Simulation summary

Crystal; Symmetry; Case; Functional; Remark; Result
cubic ZnInSn; #216; -; r2SCAN+SOC; -; density of states within about 0.4 eV of the Fermi energy 0.414 states/eV per atom
tetragonal MgPd14In; #123; -; HSE06; -; density of states within about 0.4 eV of the Fermi energy 0.777 states/eV per atom
YRh2GaSi; P4/nmm; Hf substituting for Y, 1 in 8; HSE06; -; density of states within about 0.4 eV of the Fermi energy 0.327 states/eV per atom
D024 TiPd3; -; As substituting for Ti (site 2 of 2), with 25% arsenic; LDA; -; density of states within about 0.4 eV of the Fermi energy 0.544 states/eV per atom
monoclinic SrPd6In6; #12; neutral Pd self-interstitial, supercell of 26 atoms; vdW-DF2; -; density of states within about 0.4 eV of the Fermi energy 0.449 states/eV per atom
TaNbSi3C5; P3m1; -; PBEsol; -; density of states within about 0.4 eV of the Fermi energy 0.339 states/eV per atom
tetragonal CoNiCu3Al5; #99; -; PBEsol; -; "density of states within about 0.4 eV of the Fermi energy 0.275 states/eV per atom; spin polarisation near the Fermi level -5.72 %; largest single-site spin moment (m_max) 0.509 μB"
Heusler TiFe2Al; -; -; r2SCAN; -; "density of states within about 0.4 eV of the Fermi energy 0.774 states/eV per atom; spin polarisation near the Fermi level -78.89 %; largest single-site spin moment (m_max) 0.758 μB"
trigonal Sr3Si5; #157; neutral H at an interstitial site, supercell of 24 atoms; HSE06; -; density of states within about 0.4 eV of the Fermi energy 0.247 states/eV per atom
tetragonal Ge2C; #119; N substituting for C, with 25% nitrogen; HSE06; -; density of states within about 0.4 eV of the Fermi energy 0.120 states/eV per atom
Ti2NbMo5; I4/mmm; neutral Nb-on-Mo antisite (next to 8 Mo), 32-atom cell; HSE03; -; density of states within about 0.4 eV of the Fermi energy 0.949 states/eV per atom
monoclinic Ca2Au9Sn; #12; -; HSE06; -; density of states within about 0.4 eV of the Fermi energy 0.297 states/eV per atom
tetragonal CdSn7O8; #99; Au substituting for Sn (site 1 of 7), on 1 of 14 sublattice sites; optB88-vdW; doubtful: the cells may differ in a second way, such as a distortion that only some of them made, so their differences needn't come from the stated change; density of states within about 0.4 eV of the Fermi energy 0.101 states/eV per atom
trigonal La3RhPt2In3; #157; -; PBEsol; -; density of states within about 0.4 eV of the Fermi energy 0.705 states/eV per atom
orthorhombic Cu2CrSiSe4; #42; -; r2SCAN; -; "density of states within about 0.4 eV of the Fermi energy 0.232 states/eV per atom; spin polarisation near the Fermi level 92.85 %"
SrZnGa2Sn; Imm2; -; OFR2; -; density of states within about 0.4 eV of the Fermi energy 0.235 states/eV per atom